DFT results

| formula | symmetry | system | theory | remark | result | observed |
|---|---|---|---|---|---|---|
| ScLiZnAl | #216 | - | r2SCAN | - | ρ 3.744 g/cm^3; nearest-neighbor distance averaged over all atoms 2.749 angstrom; lattice parameter along the a axis 6.349 angstrom; average Li-site bond length (8 nearest neighbors) 2.749 angstrom | - |
| ordered SnSb0.5As2.5 | #42 | - | r2SCAN | - | ρ 6.262 g/cm^3; nearest-neighbor distance averaged over all atoms 2.634 angstrom; lattice parameter along the a axis 7.933 angstrom; cell parameter along the b axis 11.24 angstrom; c 8.729 angstrom; average bond length from Sb to its 6 closest atoms 2.940 angstrom | - |
| Sn7PbO12 | P1 | - | r2SCAN | - | ρ 7.110 g/cm^3; nearest-neighbor distance averaged over all atoms 2.094 angstrom; lattice parameter along the a axis 5.452 angstrom; cell parameter along the b axis 7.437 angstrom; c 7.795 angstrom; average bond length from Pb to its 6 closest atoms 2.205 angstrom | - |
| Au3In | Pmmn | at 3 GPa | r2SCAN | - | ρ 16.28 g/cm^3; (V − V0)/V0 -2.221 % | - |
| HfS2 (hafnium disulphide) | #227 | - | r2SCAN | - | ρ 5.850 g/cm^3; nearest-neighbor distance averaged over all atoms 2.543 angstrom; lattice parameter along the a axis 10.33 angstrom; average bond length from Hf to its 6 closest atoms 2.543 angstrom | HfS2 (P-3m1): density = 6.03 g/cm³ |
| Hg2Pb5S4Se3 | #160 | - | PBEsol | - | ρ 8.504 g/cm^3; nearest-neighbor distance averaged over all atoms 2.892 angstrom; lattice parameter along the a axis 4.165 angstrom; c 70.27 angstrom; average Hg-site bond length (6 nearest neighbors) 2.824 angstrom | - |
| Ba6MgZnSe8 | R32 | - | HSE06 | - | ρ 4.852 g/cm^3; nearest-neighbor distance averaged over all atoms 2.874 angstrom; lattice parameter along the a axis 9.658 angstrom; c 19.64 angstrom; first-shell ⟨d⟩ at the Se site 3.050 angstrom | - |
| Mg6GaSn | #123 | - | r2SCAN | - | ρ 3.290 g/cm^3; nearest-neighbor distance averaged over all atoms 3.056 angstrom; lattice parameter along the a axis 4.388 angstrom; c 8.762 angstrom; average Ga-site bond length (12 nearest neighbors) 3.061 angstrom | - |
| Pb2MgSn2S5 | #166 | - | r2SCAN | - | ρ 5.763 g/cm^3; nearest-neighbor distance averaged over all atoms 2.857 angstrom; lattice parameter along the a axis 4.068 angstrom; c 50.45 angstrom; average Mg-site bond length (6 nearest neighbors) 2.721 angstrom | - |
| ordered Mg0.5Cd0.25Zn0.25Se | #160 | - | HSE06 | - | ρ 4.296 g/cm^3; nearest-neighbor distance averaged over all atoms 2.547 angstrom; lattice parameter along the a axis 4.197 angstrom; c 41.22 angstrom; average Se-site bond length (4 nearest neighbors) 2.573 angstrom | - |
| V2CuS4 | #44 | at a pressure of 10 GPa | r2SCAN | - | ρ 4.652 g/cm^3; nearest-neighbor distance averaged over all atoms 2.295 angstrom; minimum first-shell coordination distance d_min of S 2.287 angstrom; longest center-to-vertex distance in the S coordination polyhedron 2.339 angstrom; (V − V0)/V0 -17.63 % | V2CuS4 (spinel, Fd-3m) at ambient pressure: density = 4.12 g/cm³ (X-ray density) |
| ordered Ba0.5Ca0.5BiO2I | #38 | - | HSE06 | - | ρ 6.405 g/cm^3; nearest-neighbor distance averaged over all atoms 2.536 angstrom; lattice parameter along the a axis 5.746 angstrom; cell parameter along the b axis 5.875 angstrom; c 14.03 angstrom; average bond length from Ca to its 4 closest atoms 2.362 angstrom | - |
| KFePb2O6 | #146 | - | r2SCAN | not the ground state | ρ 6.829 g/cm^3; nearest-neighbor distance averaged over all atoms 2.009 angstrom; lattice parameter along the a axis 5.498 angstrom; c 16.87 angstrom; average K-site bond length (3 nearest neighbors) 2.510 angstrom | - |
| CaCl2 (calcium dichloride) | #225 | - | PBEsol | - | ρ 2.536 g/cm^3; nearest-neighbor distance averaged over all atoms 2.868 angstrom; lattice parameter along the a axis 6.624 angstrom; average bond length from Ca to its 8 closest atoms 2.868 angstrom | CaCl2 (hydrophilite, Pnnm): density = 2.15 g/cm³ |
| In4NP3 | P-4m2 | - | r2SCAN | - | ρ 5.154 g/cm^3; nearest-neighbor distance averaged over all atoms 2.430 angstrom; lattice parameter along the a axis 4.032 angstrom; c 11.22 angstrom; average In-site bond length (4 nearest neighbors) 2.462 angstrom | - |
| Mo2CuC | #194 | - | r2SCAN | - | ρ 8.664 g/cm^3; nearest-neighbor distance averaged over all atoms 2.244 angstrom; lattice parameter along the a axis 3.064 angstrom; c 12.61 angstrom; average Mo-site bond length (3 nearest neighbors) 2.094 angstrom | - |
| InAl3Ga3P4Sb3 | #8 | - | HSE06 | - | ρ 4.331 g/cm^3; nearest-neighbor distance averaged over all atoms 2.445 angstrom; lattice parameter along the a axis 13.69 angstrom; cell parameter along the b axis 4.100 angstrom; c 12.27 angstrom; conventional-cell β 95.47 ° | - |
| Mg3BN3 (magnesium boronitride) | #123 | - | r2SCAN | - | ρ 2.797 g/cm^3; nearest-neighbor distance averaged over all atoms 1.751 angstrom; lattice parameter along the a axis 3.085 angstrom; c 7.844 angstrom; first-shell ⟨d⟩ at the Mg site 2.240 angstrom | Mg3BN3 (tetragonal, high-pressure phase): density = 2.8 g/cm³ (calculated from lattice parameters) |
| ordered BaMg1.5Cd0.5Ge2 | #21 | - | PBEsol | - | ρ 5.165 g/cm^3; nearest-neighbor distance averaged over all atoms 2.839 angstrom; lattice parameter along the a axis 6.514 angstrom; cell parameter along the b axis 11.36 angstrom; c 6.523 angstrom; average bond length from Mg to its 4 closest atoms 2.764 angstrom | - |
| antifluorite lithia | - | uniaxial strain ∥ [001]: +1% | PBEsol | - | ρ 2.042 g/cm^3; nearest-neighbor distance averaged over all atoms 1.991 angstrom; minimum first-shell coordination distance d_min of Li 1.991 angstrom; longest center-to-vertex distance in the Li coordination polyhedron 1.991 angstrom; average lateral strain -0.088 % | unstrained Li2O (Fm-3m): density = 2.013 g/cm³ (given as specific gravity) |
| SrO2 (strontium dioxide) | #71 | - | HSE06 | - | ρ 4.349 g/cm^3; nearest-neighbor distance averaged over all atoms 1.832 angstrom; lattice parameter along the a axis 4.201 angstrom; cell parameter along the b axis 4.444 angstrom; c 4.893 angstrom; shortest Sr nearest-neighbor distance 2.555 angstrom | SrO2 (tetragonal, I4/mmm): density = 4.71 g/cm³ (X-ray density) |
| Sr3P2 (tristrontium diphosphide) | #12 | - | HSE06 | - | ρ 3.310 g/cm^3; nearest-neighbor distance averaged over all atoms 2.994 angstrom; lattice parameter along the a axis 18.27 angstrom; cell parameter along the b axis 4.712 angstrom; c 11.49 angstrom; conventional-cell β 98.76 ° | Sr3P2 (phase not stated): density = 2.68 g/cm³ |
| PtZn2In | #119 | - | r2SCAN | - | ρ 11.50 g/cm^3; nearest-neighbor distance averaged over all atoms 2.815 angstrom; lattice parameter along the a axis 4.015 angstrom; c 7.893 angstrom; average Zn-site bond length (12 nearest neighbors) 2.823 angstrom | - |
| BaSe (barium monoselenide) | #160 | - | HSE06 | - | ρ 4.935 g/cm^3; nearest-neighbor distance averaged over all atoms 3.303 angstrom; lattice parameter along the a axis 4.582 angstrom; c 24.02 angstrom; average Se-site bond length (6 nearest neighbors) 3.317 angstrom | BaSe (B1, Fm-3m): density = 5.02 g/cm³ |
| Be3CdTe4 | #215 | - | r2SCAN | - | ρ 5.264 g/cm^3; nearest-neighbor distance averaged over all atoms 2.528 angstrom; lattice parameter along the a axis 5.896 angstrom; average Be-site bond length (4 nearest neighbors) 2.497 angstrom | - |
| ordered Cd0.5Mg0.5S0.5Se0.5 | #160 | - | r2SCAN | - | ρ 3.998 g/cm^3; nearest-neighbor distance averaged over all atoms 2.517 angstrom; lattice parameter along the a axis 4.175 angstrom; c 40.90 angstrom; average Mg-site bond length (4 nearest neighbors) 2.515 angstrom | - |
| Mg3Cu2Tl | #123 | - | r2SCAN | - | ρ 6.156 g/cm^3; nearest-neighbor distance averaged over all atoms 2.778 angstrom; average Tl-site bond length (12 nearest neighbors) 3.237 angstrom | - |
| Mg3Ni4Pd2Sb3 | #44 | - | r2SCAN | - | ρ 8.020 g/cm^3; nearest-neighbor distance averaged over all atoms 2.651 angstrom; lattice parameter along the a axis 4.407 angstrom; cell parameter along the b axis 13.23 angstrom; c 6.293 angstrom; average bond length from Pd to its 8 closest atoms 2.731 angstrom | - |
| MgCu5 | Cmmm | - | r2SCAN | - | ρ 7.627 g/cm^3; nearest-neighbor distance averaged over all atoms 2.545 angstrom; lattice parameter along the a axis 3.691 angstrom; cell parameter along the b axis 10.89 angstrom; c 3.704 angstrom; average Cu-site bond length (12 nearest neighbors) 2.594 angstrom | - |
| BeCd2O3 | #44 | - | r2SCAN | - | ρ 6.322 g/cm^3; nearest-neighbor distance averaged over all atoms 1.835 angstrom; lattice parameter along the a axis 3.137 angstrom; cell parameter along the b axis 9.850 angstrom; c 4.791 angstrom; average Cd-site bond length (4 nearest neighbors) 2.186 angstrom | - |
| Ba2Ca2Ag3AuBi4 | #8 | - | PBEsol | - | ρ 8.304 g/cm^3; nearest-neighbor distance averaged over all atoms 3.013 angstrom; lattice parameter along the a axis 18.70 angstrom; cell parameter along the b axis 4.821 angstrom; c 8.425 angstrom; conventional-cell β 115.7 ° | - |
| ordered Cd2PbSe1.5S0.5Te | #5 | - | HSE06 | - | ρ 5.684 g/cm^3; nearest-neighbor distance averaged over all atoms 2.707 angstrom; lattice parameter along the a axis 6.413 angstrom; cell parameter along the b axis 19.75 angstrom; c 6.410 angstrom; conventional-cell β 92.57 ° | - |